DFT results

We ran Meep, on r2SCAN with the gap of HSE06 on NiBa2TeO6 in R-3m, #166 and found that its photomask dense-line image contrast is 99.9 % and its mask's best-focus shift between two pitches is 20.7 nm.

When AgRh2Ba6 in P-31m, #162 is calculated with Meep, on r2SCAN+rVV10, the photomask dense-line image contrast is 95.9 % and the mask's best-focus shift between two pitches is 13.8 nm.

We ran Meep, on r2SCAN on FeTa8 in I4/mmm, #139 and found that its photomask dense-line image contrast is 91.2 % and its mask's best-focus shift between two pitches is 9.5 nm.

We ran Meep, on r2SCAN on CoFe6Ge in R-3m, #166 and found that its photomask dense-line image contrast is 96.5 % and its mask's best-focus shift between two pitches is 7.0 nm.

When Zr2Tc in Cmcm is calculated with Meep, on r2SCAN, the photomask dense-line image contrast is 91.5 % and the mask's best-focus shift between two pitches is 13.5 nm.

When B32 GaLi is calculated with Meep, on r2SCAN, the photomask dense-line image contrast is 93.7 % and the mask's best-focus shift between two pitches is 18.7 nm.

When MnFe5Al6 in Cmmm is calculated with Meep, on r2SCAN, the photomask dense-line image contrast is 92.5 % and the mask's best-focus shift between two pitches is 8.3 nm.

When IrMn2 in Cmcm, #63 is calculated with Meep, on r2SCAN, the photomask dense-line image contrast is 92.8 % and the mask's best-focus shift between two pitches is 12.7 nm.